adsorbed OH on Si(110):H with every surface Si site bearing one H (molecularly adsorbed at 0.80 per nm²) was studied in r²SCAN+rVV10 (remark: a bond of the surface opens), where its shortest O(adsorbate)-Si(surface) bond length equals 1.67 Å and its largest change in O-H bond length on adsorption equals -0.009 Å.